Calculated properties

1. Al<sub>3</sub>NP<sub>2</sub> in #156: PBEsol (remark: doubtful: the gap is so narrow that the bands may be crossed or inverted) theoretical bandgap 0.0 eV
2. Y<sub>3</sub>Sc<sub>3</sub>InN<sub>7</sub> in #160, +3% uniaxial strain along [0001]: PBE theoretical bandgap 0.3 eV